Computed values

| Compound | Space group | System | Functional | Remark | Result |
|---|---|---|---|---|---|
| bixbyite yttrium(III) oxide | - | complex formed by a substitutional Hf impurity at the Y site and a substitutional Si impurity at the Y site, charge -2, on the Y site with 6 O at 2.25 to 2.33 Å and the Y site with 6 O at 2.28 Å, atom: O with 1 Hf at 1.95 Å and 2 Y at 2.19 to 2.34 Å, 2.0 Å from the defect | r²SCAN | - | net Bader charge on O in the ground state -1.36 e; change in O Bader charge relative to the perfect crystal 0.11 e |
| MoBr$_{4}$(ads) → MoBr$_{3}$(ads) + Br(ads) on Mo(110) at a Si precoverage of 10.7 nm⁻² | - | 1.12 nm² surface supercell | r2SCAN+rVV10//rev-vdW-DF2 | the same calculation in rev-vdW-DF2 missed its lab check on clean surfaces' barriers; the clean surface's value is doubtful; no saddle was found on the path; the top lies below the separated reactants or products | E$_{max}$(covered) − E$_{max}$(clean) along the proposed path, each referenced to the gas 4.04 eV |
| rutile stannic oxide | - | complex formed by a substitutional Al impurity at the Sn site and a substitutional Sb impurity at the Sn site, charge +1, spin 1/2, about C1 symmetry, nucleus: O with 1 Al at 2.12 Å and 2 Sn at 2.22 Å, with the most spin | DD-PBE0 on HSE06 geometries | - | ¹⁷O hyperfine coupling (A$_{xx}$ + A$_{yy}$ + A$_{zz}$)/3 -51.5 MHz; ¹⁷O dipolar hyperfine coupling T (A∥ = a$_{iso}$ + 2T) -130 MHz; ¹⁷O C$_{Q}$ -12.9 MHz; site spin magnetisation (Voronoi-cell integration) 0.885 electrons |
| reaction SiH3N(CH3)2* → SiH2N(CH3)2* + H* on Si-terminated tetragonal MoSi2(112) precovered with 3.6 (Cp) per nm² | - | 1.65 nm² surface supercell | rev-vdW-DF2 | this method missed its lab check on clean surfaces' barriers; the layer rearranges into a higher form than its reference, and a lower one may exist; the search may have missed a lower arrangement of the layer; it binds differently on the clean surface; the clean surface's cell may differ in width | transition-state destabilization relative to the clean surface, both energies referenced to the gas (positive = less stable) 1.60 eV |
| amorphous Ga-Zn oxide (Ga:Zn = 1:2) | - | Zn atom (bonded to 5 O; to 4 O without the defect; 3.59 Å from the defect) at interstitial H (charge -1; as H on metal; nearest metals Ga at 1.6 Å, Zn at 1.7 Å, Zn at 2.8 Å, Ga at 3.1 Å and Zn at 3.4 Å) | r²SCAN | not checked against measurements; a learned potential made the glass; usually not the lowest form at this charge; includes a lasting rearrangement of the glass; without the cell's charged background, about 0.2 eV higher per unit of positive charge; with the core hole its sign may differ | Zn 1s binding energy shift in the initial-state approximation, relative to the Zn mean in the pristine film -0.26 eV; defect-induced initial-state shift in the Zn 1s binding energy of the same atom -0.08 eV |
| HF/GeO$_{2}$(110) (rutile, 5.6 molecules nm⁻² adsorbed on the clean surface) | - | surface unit cell of 1.07 nm² | r2SCAN+rVV10 | sensitive to the slab's thickness | ⟨q$_{Bader}$⟩, added H, CN_O = 1 0.66 e; average H–O distance for added H with 1 bonded O neighbours 0.991 Å |
| R3m-structured InGaZnO$_{4}$ with 4.9×10²⁰ W atoms per cubic centimeter in place of 4% of its In atoms | - | ordered host with separate Ga and Zn layers, neutral dopant array, undoped-host lattice parameters from r2SCAN, site point group 3m | r²SCAN | not checked against measurements | average W nearest-neighbor distance 2.078 Å; shortest distance from W to an atom in its first coordination shell 2.072 Å; longest W nearest-neighbor bond length 2.084 Å; shift of W away from its nominal lattice site 0.02 Å; total magnetization per dopant atom 2.21 Bohr magnetons; mean undoped-host bond length at the substitution site 2.188 Å |
| Al(C$_{2}$H$_{5}$)$_{3}$_ad on the CoAl(110) facet terminated by both Al and Co in the presence of 14.3 preadsorbed aluminum atoms per nm² | - | 0.91 nm² surface supercell | rev-vdW-DF2 | an adsorbed state may be short-lived; it may split as it lands | net Bader charge of the adsorbate -0.49 e; work function shift upon adsorption -0.12 eV; highest adsorbate normal-mode frequency (harmonic approximation) 2997 cm^-1 |
| ZB indium(III) phosphide | - | complex formed by a substitutional Sn impurity at the In site and an interstitial H atom, charge 0, C3v symmetry, atom: the defect's H, with 1 P as neighbours | r²SCAN | - | on-site force constant along the stiffest axis (all other atoms fixed) 17.7 eV/Å²; on-site force constant along the intermediate principal axis (all other atoms fixed) 2.16 eV/Å²; minimum principal value of the onsite force-constant tensor Φ$_{ii}$ (all other atoms clamped) 2.16 eV/Å²; decrease in harmonic zero-point energy on replacing hydrogen with deuterium 67 meV |
| V_O+F near the SiO$_{2}$/4H-SiC polar-face interfaces | - | 3.1 Å inside the amorphous SiO$_{2}$ layer from interface 1, which it forms with the Si face ((0001)) of 4H-SiC | HSE06 | one site in one model | net spin polarization N↑ − N↓ in charge state 0 1 Bohr magnetons; d$_{min}$ of the F atom (bond to Si, q = 0) 1.571 Å; IAO-based partial atomic charge on F at total charge 0 -0.54 e; peak single-atom spin from Hirshfeld population analysis, on Si, in the 0 charge state 0.65 Bohr magnetons |
| monoclinic hafnium dioxide | - | complex formed by a substitutional Nb impurity at the Hf site and an interstitial N atom, charge 0, on the O site with 3 Hf at 2.04 to 2.14 Å, atom: N with 1 O at 1.47 Å, 1 Nb at 2.02 Å and 2 Hf at 2.17 to 2.24 Å, part of the defect | PBEsol ΔSCF on r2SCAN geometries | such values missed their lab check | N 1s core-level binding energy shift relative to substitutional N on the O site in charge state -1 2.69 eV |
| (001) surface of monoclinic WO$_{3}$, bare at first, then loaded with 5.5 HF per nm² | - | reaction HF(g) → HF(surface, split or whole), surface unit cell of 1.08 nm² | rev-vdW-DF2//r2SCAN+rVV10 | not checked against measurements | cumulative average reaction energy up to this coverage, starting from zero -0.86 eV; mean energy of reaction for raising the coverage from 3.7 per nm² to this value -0.90 eV |
| OsAl | #221 | K diffusion by exchange with a vacancy, substitutional on the Al site, paired with V_Al | r²SCAN | this method missed its lab check | E$_{a}$ for diffusion at constant c$_{v}$ 2.15 eV |
| low quartz SiO$_{2}$(10$\bar{1}$0) with 7.6 vicinal hydroxyls per nm² | - | C atom (in C5H16NSi, which has no bond to the surface; bonded to 3 H and N; one of 2 alike) of reacted SiMe3(NMe2) (turned into C5H16NSi (with H from the slab, with no bond to the surface)), surface coverage 0.76 nm⁻² | PBEsol ΔSCF on r2SCAN+rVV10 geometries | not checked against measurements; other products may be lower | C 1s BE shift referenced to C attached to 3 H and one N in TMSDMA vapor 0.91 eV |
| monoclinic (P21/c) HfO2 with Sc on 12.5% of the cation sites and W on 6.25% of the cation sites | - | stress-free, one quasi-random Hf26Sc4W2O64 cell | r²SCAN | not checked against measurements | orientationally averaged ε$_{∞}$ 4.70 |
| amorphous In-Zn oxide (In:Zn = 1:1) | - | O atom (bonded to 2 In and 2 Zn; 3.39 Å from the defect) at an O vacancy holding one H (charge -1; as H on metal; the missing O was bonded to 1 In and 2 Zn; nearest metals Zn at 1.7 Å, In at 1.9 Å, Zn at 2.0 Å, Zn at 3.1 Å and Zn at 3.4 Å) | r²SCAN | not checked against measurements; a learned potential made the glass; it may ionize in a larger cell; metals trap two of the electrons, and in HSE06 such forms are almost never as stable as charge +1; without the cell's charged background, about 0.2 eV higher per unit of positive charge; with the core hole its sign may differ | O 1s binding energy shift in the initial-state approximation, relative to the O mean in the pristine film -0.12 eV; defect-induced initial-state shift in the O 1s binding energy of the same atom -0.17 eV |